Simulation summary

AlN(10-10), with one NH2 on each top Al and one H on each top N, after adsorbing 1.1 HCl per nm², reaction HCl(g) → HCl(surface, split or whole), 0.93 nm² cell | HSE06//r²SCAN+rVV10 (remark: not checked against measurements) | coverage-averaged reaction energy, 0 → this coverage -1.35 eV
reaction of adsorbed HCOOH with adsorbed O to give adsorbed HCOO and adsorbed OH on Mo(110) pre-covered with 10.7 O atoms per nm², simulation cell of 1.12 nm² in the surface plane | harmonic transition-state theory on RPBE//rev-vdW-DF2 (remark: the layer rearranges into a lower form than its reference; the layer has a lower arrangement that the search missed) | log10 of the forward rate constant in s⁻¹ at 200 °C, per site at unit coverages 11.4 | log10 of the forward rate constant in s⁻¹ at 300 °C, per site at unit coverages 11.7 | log10 of the forward rate constant in s⁻¹ at 400 °C, per site at unit coverages 12.0
(110) face of rutile TiO<sub>2</sub> without adsorbates, reaction Ti(acac)* + Hacac(g) → Ti(acac)2* + H* (on O) at a top Ti atom (originally bonded to 5 O), lateral cell area of 1.15 nm² | r²SCAN+rVV10 (remark: not checked against measurements; a state may be metastable; crowded by its periodic images; sensitive to the slab's thickness) | ΔE of ligand uptake -0.34 eV
TaCl<sub>5</sub>⁻ formation through loss of neutral H<sub>2</sub>O in DEA to gaseous TaCl<sub>5</sub>(OH<sub>2</sub>) | PBE0-D3(BJ)//ωB97X-D3(BJ) (remark: not checked against measurements) | 0 K thermochemical limit for the reaction -1.82 eV
bare TiN(100) surface, reaction MoCl5 → MoCl4* + Cl* at a full inhibitor layer of benzotriazole (bound by benzotriazole → C6H4N3* + ½ H2; 5.0 per nm²), less one molecule per cell,, lateral cell area 1.78 nm², under 10 Pa of gas | transition-state theory on rev-vdW-DF2//r²SCAN+rVV10 (remark: not checked against measurements; from a constrained structure, not a true saddle; its electronic state is in doubt; the adsorbed precursor is ionized, so this holds only at about one per cell; the product can fall back, so it assumes a further step that takes 1 s; the rate leaves out the wait in a deeper state, so may be far too fast; the top may be a constrained point on the way into the layer; with estimated vibrations) | common logarithm of the net per-site reaction rate in s⁻¹ at 250 °C, competition from other reactions ignored -9.7 | common logarithm of the net per-site reaction rate in s⁻¹ at 400 °C, competition from other reactions ignored -10.2 | common logarithm of the net per-site reaction rate in s⁻¹ at 550 °C, competition from other reactions ignored -11.1
amorphous SiO2 with 4.1 OH per nm², reaction O-H* + HfCp2Me2 → O-Hf(C5H5)2Me* + CH4 (HfCp2Me2 = bis(cyclopentadienyl)dimethylhafnium) at a full inhibitor layer of trimethoxy(propyl)silane (bound by Si(nPr)(OMe)3 + H* → SiC5H13O2* + CH4O; 2.8 per nm²), less one molecule per cell,, 1.45 nm² cell, gas at 10 Pa | transition-state theory on ωB97M-V//r²SCAN+rVV10 (remark: not checked against measurements; one patch of a glass that a learned potential made; the slab has a lower form; with estimated vibrations) | common logarithm of the net per-site reaction rate in s⁻¹ at 150 °C, competition from other reactions ignored -3.5 | common logarithm of the net per-site reaction rate in s⁻¹ at 250 °C, competition from other reactions ignored -3.4 | common logarithm of the net per-site reaction rate in s⁻¹ at 350 °C, competition from other reactions ignored -3.3
Si segregant at the Ti-terminated Al(111)/TiN(111) coincidence interface, one solute atom per 0.90 nm², with TiN strained -1.7% and -1.7% to fit a 13:12 surface-cell match at 16.1° rotation | RPBE (remark: not checked against measurements; an idealized interface, with no sites tried inside the TiN) | energy change on moving the solute from a substitutional site in bulk Al to the most stable segregation site -0.50 eV
a shorted capacitor of polar (Pca21) HfO2 (001) between B-ended ZrB2(0001) electrodes, 8 cation planes thick, AlB2-type ZrB2 strained to fit the film, abrupt single-domain model, polarization counted from cubic fluorite | r²SCAN+rVV10 (remark: not checked against measurements) | zero-field P<sub>z</sub> of the mid-film structure (cubic fluorite reference) 64.7 μC/cm² | dielectric displacement at the film centre 66.5 μC/cm² | mid-film ε<sub>⊥</sub> (vs. bulk clamped to the film's in-plane lattice) -0.7 % | bulk-averaged out-of-plane polar cation–anion offset Δz<sub>bulk</sub> 0.29 Å
Ni(cyclo[CCHCHCHCH])(CH2CHCH2) adsorbed on Ni/Si-terminated NiSi(111) | rev-vdW-DF2 | d<sub>min</sub>(Ni–Si), adsorbate Ni to surface Si 2.28 Å | shortest adsorbate-surface Ni-Ni bond length 2.61 Å | d<sub>min</sub>(C–Si), adsorbate C to surface Si 1.85 Å | maximum C–C bond distance in the adsorbate 1.48 Å | maximum Ni-C bond length within the adsorbate 2.27 Å
(Ca, Ti)-codoped w-GaN with Ca on 8.33% and Ti on 8.33% of cation sites, stress-free, Ga<sub>40</sub>Ca<sub>4</sub>Ti<sub>4</sub>N<sub>48</sub> SQS supercell, one configuration, monodomain | DFT (r2SCAN) (remark: not checked against measurements) | piezoelectric stress coefficient e<sub>33</sub> 1.09 C m⁻² | piezoelectric stress coefficient e<sub>31</sub> -0.31 C m⁻² | piezoelectric stress coefficient e<sub>15</sub> -0.27 C m⁻² | effective thin-film piezoelectric coefficient e<sub>31</sub>,f -0.68 C m⁻²
the reaction CuO(acac)* → Cu(acac)* + O* on Cu(111), acac: acetylacetonate | harmonic transition-state theory on rev-vdW-DF2 (remark: this method missed its lab check on barriers; the saddle has no imaginary mode on a rigid slab) | log10(k<sub>f</sub>/s⁻¹) at 200 °C 8.2 | log10(k<sub>f</sub>/s⁻¹) at 300 °C 9.1 | log10(k<sub>f</sub>/s⁻¹) at 400 °C 9.7 | log10 of the backward rate constant in site⁻¹ s⁻¹ at 300 °C and unit coverages 10.5
Si-O scission by HF with HOAc (aqueous, SiO<sub>2</sub> modeled as the cluster Si(OSiH<sub>3</sub>)F<sub>2</sub>-OSiH<sub>3</sub>), reactants plus 3 explicit H2O, preformed etchant complex conc. 1 M, associative mechanism | r²SCAN-D4/SMD//B3LYP-D4 (remark: this method missed its lab check; the change with temperature is unreliable) | per-bond log10 TST rate (rate in s⁻¹) for 1 M preassociated etchant at T = 80 °C 6.0
the gas-phase dissociation AsFBr2 → AsFBr + Br | B2GP-PLYP-D3(BJ)//ωB97X-D3(BJ) (remark: not checked against measurements) | 0 K bond dissociation energy 2.67 eV
Ce-doped polar orthorhombic ZrO<sub>2</sub> (Pca2₁) with Ce on 25% of cation sites, cell and ions relaxed to zero stress, single Zr<sub>24</sub>Ce<sub>8</sub>O<sub>64</sub> SQS cell, single-domain state, 1 along the long axis, 3 along P measured from the fluorite phase | DFT (r2SCAN) (remark: not checked against measurements; the polar phase is strongly distorted; functionals disagree widely) | 33 component of the piezoelectric strain tensor d -1.1 pm/V | piezoelectric strain coefficient d33,f of a laterally clamped film, along c -2.02 pm/V
bare Ru(0001) surface, tricarbonyl(trimethylenemethane)ruthenium adsorbed on a full inhibitor layer of pivalic acid (bound by tBuCOOH → C5H9O2* + ½ H2; 3.8 per nm²), lateral cell area 1.57 nm², under 10 Pa of gas | transition-state theory on optB88-vdW//r²SCAN+rVV10 (remark: not checked against measurements; with estimated vibrations) | log10(θ) at adsorption-desorption equilibrium for the intact molecule, 250 °C, reactions ignored -7.0
amorphous Al<sub>2</sub>O<sub>3</sub> with 7.2×10¹⁴ OH/cm², reaction O-H* + MoF6 → O-MoF5* + HF at a full inhibitor layer of butylphosphonic acid (bound by BuPO3H2 + OH* → PC4H10O3* + H2O; 5.4 per nm²), lateral cell area 1.11 nm², under 10 Pa of gas | transition-state theory on r²SCAN+rVV10 (remark: not checked against measurements; from a constrained structure, not a true saddle; one patch of a glass that a learned potential made; the final products' energy is unknown; the reference layer relaxed to a lower form; the slab has a lower form; with estimated vibrations) | common logarithm of the net per-site reaction rate in s⁻¹ at 250 °C, competition from other reactions ignored -44.7 | common logarithm of the net per-site reaction rate in s⁻¹ at 400 °C, competition from other reactions ignored -35.0 | common logarithm of the net per-site reaction rate in s⁻¹ at 550 °C, competition from other reactions ignored -28.8
O at the coincidence interface of Cu(111) with O-terminated α-quartz SiO2(0001), substituting for Cu 1.3 Å from the interface plane, one solute atom per 0.66 nm², matched at 4:1 surface cells, rotated by 0°, SiO2 strained by 2.8% and 2.8% | DFT (r2SCAN) (remark: not checked against measurements; an idealized interface, with no sites tried inside the SiO2) | segregation energy relative to an interstitial site in bulk Cu (negative = favorable segregation) -1.13 eV
GaN (wurtzite), Er content 16.7% of cation sites, stress-free, Ga<sub>40</sub>Er<sub>8</sub>N<sub>48</sub> SQS supercell, one configuration, monodomain | DFT (r2SCAN) (remark: not checked against measurements) | elastic constant C<sub>11</sub> 291 GPa | elastic constant C<sub>12</sub> 130 GPa | elastic constant C<sub>13</sub> 111 GPa | elastic constant C<sub>33</sub> 287 GPa | elastic constant C<sub>44</sub> 79 GPa
m-ZrO<sub>2</sub>, oxygen interstitial, charge -1, spin 1/2, about C1 symmetry, nucleus: Zr with 7 O at 2.06 to 2.29 Å, 3.19 Å from the atom with the most spin | PBEsol on HSE06 geometries (remark: this charge is never the stable one; the sign means little, as η is near 1) | ⁹¹Zr nuclear quadrupole coupling constant (NQCC) -20.6 MHz
bare C54-TiSi2(001), HfCl4 adsorbed on a full inhibitor layer of acetic acid (bound by AcOH → C2H3O2* + H*; 3.2 per nm²), 1.57 nm² cell | rev-vdW-DF2//r²SCAN+rVV10 (remark: not checked against measurements; the slab has a lower form) | adsorption energy of the intact molecule, negative when bound -1.44 eV
the reaction IrO(MeCp)* → Ir(MeCp)* + O* on Ir(111) | harmonic transition-state theory on RPBE//rev-vdW-DF2 | log10(k<sub>f</sub>/s⁻¹) at 200 °C 13.0 | log10(k<sub>f</sub>/s⁻¹) at 300 °C 13.1 | log10(k<sub>f</sub>/s⁻¹) at 400 °C 13.1 | log10 of the backward rate constant in site⁻¹ s⁻¹ at 300 °C and unit coverages 5.2
gaseous BOI, name: iodooxoboron | ωB97X-D3(BJ) | harm. freq. (mode 1/4, ascending) 356 cm^-1 | harm. freq. (mode 2/4, ascending) 358 cm^-1 | harm. freq. (mode 3/4, ascending) 475 cm^-1 | harm. freq. (mode 4/4, ascending) 2014 cm^-1
Sn<sub>3</sub>Pt<sub>2</sub> (space group P6<sub>3</sub>/mmc, no. 194), after r2SCAN structural relaxation | r²SCAN+SOC | areal ballistic conductance for transport normal to the (0001) plane 0.299 ×10¹⁵ S/m² | areal ballistic conductance for transport normal to the (10-10) plane 0.545 ×10¹⁵ S/m² | areal ballistic conductance for transport normal to the (11-20) plane 0.558 ×10¹⁵ S/m² | areal ballistic conductance for transport normal to the (10-11) plane 0.529 ×10¹⁵ S/m²
RhCp(C2H4)2/SiH<sub>3</sub>Cl thermal ALD process for RhSi on Si-terminated RhSi(011) (MnP type, b < a < c setting), doses: 10 Pa for 2 s then 100 Pa for 10 s, with 5 s purges | a mean-field microkinetic model on r²SCAN+rVV10//rev-vdW-DF2 (worse than guessing on published processes) (remark: this model missed its lab check; the model has no sink for the precursor's carbon, so any that stays limits growth; some by-products' volatility is assumed; self-limited growth, with solid C favoured) | net per-cycle Rh growth at 400 °C 2.1 atoms/nm² | net per-cycle Si growth at 400 °C 2.8 atoms/nm²